Computed values

compound & space group & theory & result & experimental value \\
\hline
YSc2Cu3 & P4/mmm & r2SCAN & bulk modulus B 88 GPa & - \\
tetragonal Au$_4$MnMg & P4/mmm & r2SCAN & largest on-site spin moment (sphere-integrated) 4.20 Bohr magnetons & - \\
orthorhombic Al$_2$SrTe$_4$ & Cccm & r²SCAN+rVV10 & d$_{NN}$(Al–Te) 2.62 Å; d$_{NN}$(Sr–Te) 3.47 Å & - \\
tetragonal Al$_3$Pt$_{12}$Cr & P4/mmm & r2SCAN & d$_{NN}$(Pt–Al) 2.74 Å; d$_{NN}$(Cr–Pt) 2.75 Å; shortest Pt–Pt bond length 2.75 Å & - \\
monoclinic Ca$_3$N$_4$ & C2/m & r2SCAN & ρλ figure of merit along the worst transport axis 279 ×10⁻¹⁶ Ω m² & - \\
tetragonal Pt$_4$Ca$_2$P$_3$ & I$\bar{4}$m2 & r2SCAN & volume-normalized absorption cross section of a small nanosphere in water (400–700 nm) 18 μm²/μm³; volume-normalized absorption cross section of a small nanosphere in water (700–1350 nm) 5.8 μm²/μm³ & - \\
tetragonal V$_2$PaThO$_8$ & I$\bar{4}$ & r²SCAN+U & electron DOS effective mass 2.9 m_0; conduction-band effective DOS at 300 K 1.3e+20 cm^-3; energy distance to the next-lowest conduction band with the same spin orientation 0.56 eV; energy offset to the CBM of the other spin channel 0.70 eV; hole effective mass 12 m_0; density of states effective mass of holes 13 m_0 & - \\
pyrochlore silver antimonate & - & r2SCAN & V$_{zz}$(Ag) 17.3 ×10²¹ V/m²; (V$_{xx}$ − V$_{yy}$)/V$_{zz}$ at the Ag site 0.00; V$_{zz}$(Sb) -0.83 ×10²¹ V/m²; (V$_{xx}$ − V$_{yy}$)/V$_{zz}$ at the Sb site 0.00; Sb NQCC (absolute value) 10.9 MHz; highest Sb NQR frequency 3.26 MHz & - \\
monoclinic AuGeP$_2$O$_8$ & C2/m & r2SCAN & average gold spin moment with its induced spin polarisation included 1 Bohr magnetons & - \\
cubic Ru$_4$Sr$_3$Ge$_4$ & I$\bar{4}$3m & r2SCAN & λ at the reflectance dip 510 nm; reflectivity at the bottom of the spectral dip 33 % & - \\
NiAl2O4 & P4122 & r²SCAN+U & electron effective mass along c 2.4 m_0 & - \\
monoclinic Sn$_5$Ag$_6$ & C2/c & r2SCAN & ρλ figure of merit along the worst transport axis 16.9 ×10⁻¹⁶ Ω m² & - \\
La2RuAl3 & R-3m & r2SCAN & plasma frequency ω$_p$ 3.60 eV; v$_F$,rms 3.90 ×10⁵ m/s; figure of merit ρ$_{0λ}$ 15.8 ×10⁻¹⁶ Ω m² & - \\
trigonal LuLaCs$_2$S$_4$ & P$\bar{3}$m1 & r²SCAN+rVV10 & volume per atom 30 Å3/atom & - \\
Zr2AlSb3 & P-4m2 & r2SCAN & colour parameter L* 73; redness (a*) -2; yellowness (b*) -3; C* (CIELAB color) 4 & - \\
C10H8CdCl2N2 & Pban & r²SCAN+rVV10 & G 7.1 GPa; Young's modulus E 19.4 GPa; lateral contraction ratio ν 0.37; ρ$_{calc}$ 2.15 g/cc; bulk modulus 20.1 GPa; elastic anisotropy index Aᵁ 35 & - \\
Ra4NiRe2O12 & R-3m & r²SCAN+U & m$_e$* in the ab plane 1.6 m_0; electron effective mass along c 7.9 m_0 & - \\
Fe6AlSn & P4/mmm & r2SCAN & Re ε$_r$ at 633 nm wavelength -4.1; dielectric loss factor ε″ at 633 nm wavelength 16 & - \\
monoclinic AuAgMg$_2$As$_2$ & Pm & r2SCAN & mean Mg Bader volume 6.4 Å^3; mean Ag Bader volume 23.9 Å^3; mean Au Bader volume 28.1 Å^3; mean As Bader volume 27.8 Å^3 & - \\
orthorhombic AlZn$_2$AgBa$_2$ & Ibam & r2SCAN & Ba 5p electron count per atom (filled states) 6.0; centroid of the occupied Ba 5p PDOS (E$_F$ = 0) -14.06 eV; Ag 4d electron count per atom (filled states) 9.9; centroid of the occupied Ag 4d PDOS (E$_F$ = 0) -4.90 eV; Zn 3d electron count per atom (filled states) 10; centroid of the occupied Zn 3d PDOS (E$_F$ = 0) -7.23 eV & - \\
Bi2OF4 & C2/c & r2SCAN & m$_h$* along b 1.5 m_0; effective mass of holes at 3° to the c-axis 5.5 m_0; effective hole mass along a direction tilted 3° from the normal to the b–c plane 23 m_0 & - \\
PbSe & I4/mmm & r²SCAN+rVV10 & m$_e$* in the ab plane 2.8 m_0; electron effective mass along c 0.10 m_0 & PbSe (Fm-3m): electron mass = 0.3 m_e (average weighted mass), electron mass = 0.3 m_e (density-of-states) \\
trigonal Ga$_2$Au$_2$MgSc & P$\bar{3}$m1 & r2SCAN & Mg NQCC (absolute value) 3.26 MHz; highest Mg NQR frequency 0.978 MHz; V$_{zz}$(Ga) 14.2 ×10²¹ V/m²; (V$_{xx}$ − V$_{yy}$)/V$_{zz}$ at the Ga site 0.00; Ga NQCC (absolute value) 58.8 MHz; highest Ga NQR frequency 29.4 MHz & - \\
orthorhombic AgAc$_4$LiO$_8$ & Cmmm & r2SCAN & O 2p electron count per atom (filled states) 4.8; occupied O 2p band centre relative to the VBM -1.43 eV & - \\